Formula  Case  Functional  Remark  Result
O2_i molecule in a-In-Ga-Zn-O at an In:Ga:Zn atomic ratio of 1:3:2  at a void-edge site hosting molecular O2 (S = 1) at q = 0, neither O coordinated to a metal  HISS  a learned potential made the glass; not checked against measurements, and a related check on crystals missed; one site in one model  defect correlation energy U_eff 0.15 eV
interstitially incorporated H close to where the SiO2 film meets the 4H-SiC(11-20) substrate  z = 1.8 Å into a-SiO2 (z = 0 at interface 1), nearest bonded atoms 1 O at q = +1 and 1 O at q = -1  TASK  one site in one model; its rebonding leaves an atom further out short of a bond; the defect moves or rebonds away from this site; the H stays a proton, with its electrons on the stack's own atoms; its depth differs with its charge; the same calculation in HSE06 missed its lab check  effective electron correlation energy, U_eff, of the defect in charge state 0 -0.43 eV
zirconium on the silicon site near the interface of o-Hf0.5Zr0.5O2(100) on a-SiO2  z = 1.1 Å into a-SiO2 (z = 0 at interface 1), bonding neighbors: 4 O  HSE06  one site in one model; involves a charge at which the stack's own anions bond to each other; this method missed its lab check  effective electron correlation energy, U_eff, of the defect in charge state +1 -1.15 eV
a Si vacancy near the interface of HfO2/SiO2 on Si(001)  3.0 Å into the Si from interface 1, the upper (001) face of Si against SiO2, at a site bonded to 4 Si  HISS  one site in one model; a nearby site is lower; a lower state of another sort isn't counted; not converged with the cell's size; the same calculation in HSE06 missed its lab check  effective electron correlation energy, U_eff, of the defect in charge state 0 0.32 eV; effective electron correlation energy, U_eff, of the defect in charge state -1 0.69 eV
interstitial O near the Al2O3/Al0.25Ga0.75N(0001) interface  3.8 Å into amorphous Al2O3 from interface 1 (Ga face, (0001), of Al0.25Ga0.75N against Al2O3), bonded to 2 Al + 1 O at charge 0 and to 3 Al at charge -2  TASK  one site in one model; the same calculation in HSE06 missed its lab check  effective electron correlation energy, U_eff, of the defect in charge state -1 0.00 eV
O2_i molecule in a-In-Ga-Zn-O at an In:Ga:Zn atomic ratio of 5:1:3  mean over sites beside voids  DD-PBE0  a learned potential made the glass; not checked against measurements, and a related check on crystals missed  defect correlation energy U_eff 0.53 eV
interstitial Si near the interface of Si4O5N2 on Si(001)  0.3 Å into the amorphous Si4O5N2 from interface 1, bonded to 1 N + 3 Si at charge +2, bonded to 1 O + 2 Si at charge -2  TASK  one site in one model; includes a wider rearrangement of the stack; the defect moves or rebonds away from this site; not converged with the cell's size; the same calculation in HSE06 missed its lab check  effective electron correlation energy, U_eff, of the defect in charge state +1 -1.23 eV
interstitial C near the interface of Al2O3 on 4H-SiC(0001)  2.8 Å into the amorphous Al2O3 from interface 1, the Si face, (0001), of 4H-SiC against Al2O3, bonded to 1 Al + 2 O at charge +2, bonded to 2 Al + 1 H + 1 O at charge -2  HSE06  one site in one model; its rebonding leaves an atom further out short of a bond; the defect moves or rebonds away from this site; its depth differs with its charge; this method missed its lab check  effective electron correlation energy, U_eff, of the defect in charge state +1 -0.15 eV
Ge vacancy near the HfO2/Ge(001) interface  at a depth of 7.5 Å in the Ge from interface 1, between its upper (001) surface and HfO2, site bound to 4 Ge  HISS  one site in one model; a nearby site is lower; a lower state of another sort isn't counted; not converged with the cell's size; the same calculation in HSE06 missed its lab check  effective electron correlation energy, U_eff, of the defect in charge state -1 0.15 eV
Si vacancy near the SiO2/Si(111) interface  Δz = 1.9 Å into Si from interface 1, site with coordination 4 (all Si)  HSE06  one site in one model; a nearby site is lower; a lower state of another sort isn't counted; this method missed its lab check  effective electron correlation energy, U_eff, of the defect in charge state +1 0.29 eV; effective electron correlation energy, U_eff, of the defect in charge state 0 0.89 eV
O vacancy near the interface of SiO2 on relaxed Si0.25Ge0.75(001)  z = 4.0 Å into a-SiO2 (z = 0 at interface 1), bonding neighbors: 2 Si  HSE06  one site in one model; not converged with the cell's size; this method missed its lab check  effective electron correlation energy, U_eff, of the defect in charge state +1 -2.02 eV
interstitial O in amorphous In-Ga-Zn oxide (In:Ga:Zn = 1:2:1)  at a site where it rests at charge 0 as a peroxide ion, with O bonded to In at 2.11 Å, In at 2.21 Å, and O bonded to Zn at 2.03 Å, Zn at 2.21 Å, In at 2.25 Å  r²SCAN  a learned potential made the glass; not checked against measurements, and a related check on crystals missed; a single hole may be bound too weakly; one site in one model  defect correlation energy U_eff -0.68 eV
In substituting for Hf near the a-HfO2/a-In2O3 interface  z = 5.4 Å into a-HfO2 (z = 0 at interface 1), bonding neighbors: 7 O  HISS  one site in one model; includes a wider rearrangement of the stack; involves a charge at which the stack's own anions bond to each other; the same calculation in HSE06 missed its lab check  effective electron correlation energy, U_eff, of the defect in charge state 0 -0.84 eV
Si on Hf's site near the interface of monoclinic HfO2(001) on amorphous SiO2  5.8 Å from interface 1 on the m-HfO2 side, 7-fold O-coordinated site  HSE06  one site in one model; this method missed its lab check  effective electron correlation energy, U_eff, of the defect in charge state -1 0.02 eV
O vacancy close to the SiO2/Al0.25Ga0.75N interface for the two polar orientations of Al0.25Ga0.75N  2.6 Å on the a-SiO2 side of interface 1, Al0.25Ga0.75N(0001) metal face, site bonded to 2 Si atoms  HISS  one site in one model; the same calculation in HSE06 missed its lab check  effective electron correlation energy, U_eff, of the defect in charge state +1 -0.87 eV
O_i point defect near the interface of a-HfO2 on a-Al2O3  inside the amorphous HfO2 film, 1.8 Å off interface 1, +2 state bonded to 2 aluminum and 1 oxygen, -2 state bonded to 4 aluminum  TASK  one site in one model; the defect moves or rebonds away from this site; its depth differs with its charge; the same calculation in HSE06 missed its lab check  effective electron correlation energy, U_eff, of the defect in charge state +1 0.20 eV
an As vacancy near the interface of HfO2 on GaAs(110)  3.1 Å into the GaAs from interface 1, the upper (110) face of GaAs against HfO2, at a site bonded to 4 Ga  HSE06  one site in one model; the defect moves or rebonds away from this site; this method missed its lab check  effective electron correlation energy, U_eff, of the defect in charge state 0 -0.41 eV; effective electron correlation energy, U_eff, of the defect in charge state -1 0.99 eV
interstitial H near the interface of ZrO2/SiO2 on Si(001)  1.4 Å into the amorphous ZrO2 from interface 3, the second interface of SiO2 with ZrO2, bonded to 1 O at charge +1, bonded to 2 Zr at charge -1  TASK  one site in one model; the H stays a proton, with its electrons on the stack's own atoms; not converged with the cell's size; the same calculation in HSE06 missed its lab check  effective electron correlation energy, U_eff, of the defect in charge state 0 -1.65 eV
S on Si's site near the interface of pseudomorphic Si0.75Ge0.25 on Si(001)  2.1 Å into the Si0.75Ge0.25 from interface 1, at a site bonded to 4 Si  HSE06  one site in one model; this method missed its lab check  effective electron correlation energy, U_eff, of the defect in charge state +1 0.44 eV
O vacancy near the interface of SiO2 on Si3N4 (model 2)  z = 0.6 Å into a-SiO2 (z = 0 at interface 1), bonding neighbors: 2 Si  HISS  one site in one model; the same calculation in HSE06 missed its lab check  effective electron correlation energy, U_eff, of the defect in charge state +1 -0.06 eV; effective electron correlation energy, U_eff, of the defect in charge state 0 2.84 eV; effective electron correlation energy, U_eff, of the defect in charge state -1 1.40 eV
(O2)_i in a-InZnO (In:Zn = 1:1)  at a site beside a void where it rests at charge 0 as a triplet O2 molecule, with O bonded to no metal, and O bonded to In at 2.41 Å, In at 2.62 Å  r²SCAN  a learned potential made the glass; not checked against measurements, and a related check on crystals missed; one site in one model; in a larger cell the conduction band may take its electrons  defect correlation energy U_eff 0.71 eV
H_i near the a-HfO2/1L-WSe2 interface  0.3 Å from interface 1 on the monolayer WSe2 side, q = +1: bonded to 1 O, q = -1: bonded to 1 Hf  HISS  one site in one model; the same calculation in HSE06 missed its lab check  effective electron correlation energy, U_eff, of the defect in charge state 0 -3.57 eV
O_i point defect near the interface of a-Al2O3 on a-InGa3Zn2O8  4.4 Å from interface 1 on the a-InGa3Zn2O8 side, q = +2: 1 In + 2 O neighbours, q = -2: 1 Ga + 1 In + 1 Zn neighbours  HISS  one site in one model; the defect moves or rebonds away from this site; its depth differs with its charge; the same calculation in HSE06 missed its lab check  effective electron correlation energy, U_eff, of the defect in charge state 0 1.01 eV; effective electron correlation energy, U_eff, of the defect in charge state -1 -0.93 eV
Ag_i point defect near the interface of a-Al2O3 on a-InGaZn4O7  on the amorphous InGaZn4O7 side of interface 1 at 0.1 Å, 4 O neighbours in the +3 state and 4 O + 1 Zn in the +1 state  TASK  one site in one model; includes a wider rearrangement of the stack; the defect moves or rebonds away from this site; not converged with the cell's size; its depth differs with its charge  effective electron correlation energy, U_eff, of the defect in charge state +2 0.08 eV
oxygen vacancy near the a-La2O3/a-SiO2 interface  at a depth of 1.5 Å in amorphous SiO2 from interface 2, with 1 La and 2 Si nearest neighbors  HISS  one site in one model; includes a wider rearrangement of the stack; not converged with the cell's size; the same calculation in HSE06 missed its lab check  effective electron correlation energy, U_eff, of the defect in charge state +1 0.36 eV
O vacancy near the interface of amorphous Al2O3 on bixbyite In2O3(001)  z = 4.1 Å into a-Al2O3 (z = 0 at interface 2), bonding neighbors: 3 Al  HSE06  one site in one model; a nearby site is lower; a lower state of another sort isn't counted; not converged with the cell's size; a lower structure may be missing; this method missed its lab check  effective electron correlation energy, U_eff, of the defect in charge state +1 -0.93 eV
Hf_Si near the HfO2/Si(001) interface  1.3 Å into the Si from interface 2, the lower (001) face of Si against HfO2, at a site bonded to 4 Si  TASK  one site in one model; includes a wider rearrangement of the stack; its depth differs with its charge  effective electron correlation energy, U_eff, of the defect in charge state 0 1.46 eV
Si monovacancy in the vicinity of the Si0.5Ge0.5(001)/SiO2 interface with Si0.5Ge0.5 biaxially strained to the Si lattice parameter  Si0.5Ge0.5 side of interface 1, d = 7.9 Å, NN = 2 Ge + 2 Si  HISS  one site in one model; the defect moves or rebonds away from this site; the same calculation in HSE06 missed its lab check  effective electron correlation energy, U_eff, of the defect in charge state -2 0.50 eV
near-interface N vacancy in Si3N4/GaN(1-100)  z = 5.2 Å into a-Si3N4 (z = 0 at interface 2), bonding neighbors: 3 Si  HISS  one site in one model; the same calculation in HSE06 missed its lab check  effective electron correlation energy, U_eff, of the defect in charge state 0 0.48 eV
H interstitial close to the Si(001)/Al2O3 interface  interface 2 (lower (001) face of Si, against Al2O3), 7.9 Å into the Si, coordinated by 2 Si in charge state +1 and by 1 Si in charge state -1  HSE06  one site in one model; its depth differs with its charge; this method missed its lab check  effective electron correlation energy, U_eff, of the defect in charge state 0 -0.18 eV
a Ga vacancy near the interface of Al2SiO5 on GaN(0001)  6.1 Å into the GaN from interface 1, the Ga face, (0001), of GaN against Al2SiO5, at a site bonded to 4 N  HSE06  one site in one model; this method missed its lab check  effective electron correlation energy, U_eff, of the defect in charge state -1 0.45 eV; effective electron correlation energy, U_eff, of the defect in charge state -2 0.39 eV
an interstitial O2 molecule in amorphous In-Zn oxide (In:Zn = 1:3)  mean over sites beside voids  HSE06 (relaxed in HSE06)  a learned potential made the glass; not checked against measurements, and a related check on crystals missed  defect correlation energy U_eff 0.47 eV